- beta-zinc molybdenum oxide, Ti_{Zn}, 1 in 4: PBEsol+DMFT largest long-lived d-shell local moment in the paramagnetic state 0.820 μ_B, largest instantaneous d-electron local moment 1.649 μ_B
- (0 0 1)-oriented InLa8Mg2 surface (C2/m), 22.8 Å film: HSE06 (remark: doubtful: it includes the strain energy of another functional's geometry) surface energy γ 0.92 J/m²
- (1 1 0)-oriented Ir5NbTa4 surface (P4/mmm), 8.1 Å film: r2SCAN WF 4.67 eV
- Ge2Pd7Sc, (100)-oriented film, about 8 Å thick (on the ordered crystal's own axes): HSE06 computed electronic band gap 0.00 eV
- GaInPd2 (P6_3/mmc): HSE06 (remark: doubtful: it includes the strain energy of another functional's geometry) E_form -0.75 eV/atom
- Zn5STe4 (Imm2): MACE-MPA-0 (machine-learned potential) E_form -0.54 eV/atom
- C7GeSi7Sn (P3m1), Al_{Si} (site 4 of 7), 1 in 21: HSE06 substitution energy E_sub -1.71 eV
- (1 1 1)-oriented RhSn2 surface (Fm-3m), 10.9 Å film: r2SCAN average distance from each atom to its closest neighbor 2.724 Å, film thickness (nucleus to nucleus) 9.199 Å, minimum interatomic distance 2.693 Å
- (1 0 0)-oriented CoPdPtV surface (I-4m2), 5.6 Å film: PBEsol (remark: doubtful) mean density of states in a window of roughly ±0.2 eV centred on E_F 1.367 states/eV per atom, spin polarisation near the Fermi level 54.95 %, maximum atom-resolved spin moment 1.705 μ_B
- WRh (Pmma), (100) surface, 13.2 Å film: r2SCAN+rVV10 (remark: doubtful: it includes the strain energy of another functional's geometry) surface energy γ 2.93 J/m²
- CrRu3 (P-6m2): HSE06 mean density of states in a window of roughly ±0.4 eV centred on E_F 0.763 states/eV per atom
- CuIn2Pd9 (P4/mmm), neutral In_{Pd} (site 1 of 4), 24-atom cell, from the pure elements: rVV10 (remark: doubtful: it includes the strain energy of another functional's geometry) ΔE_f -1.13 eV